Calculated properties

Sr-Ca-Cu compound Sr$_2$CaCu$_2$ in P4/mbm, No. 127, Cd$_{Ca}$, 1 in 6 / r²SCAN+SOC (remark: doubtful: it includes the strain energy of another functional's geometry) / substitution energy: -0.3 eV
D88 Zr$_5$Si$_3$, Nb$_{Zr}$ (8-fold site), 1 in 20 / HSE06 hybrid DFT / substitution energy: 0.0 eV
Al$_2$NP in P3m1, No. 156, O$_{P}$ (site 2 of 2), 1 in 8 / MACE-MPA-0 (machine-learned potential) / substitution energy: -4.2 eV
In$_3$GaS$_4$Te$_2$ in Cm, No. 8, Cl$_{S}$ (site 4 of 4), 1 in 12 / DFT (PBEsol) / substitution energy: -0.1 eV